DFT results

| compound | functional | shortest distance across [Å] | interface dipole [eV] |
|---|---|---|---|
| In(101) (I4/mmm)/SrTiO₃(100) (Pm3̄m) | r²SCAN+rVV10 | 2.34 | 2.34 |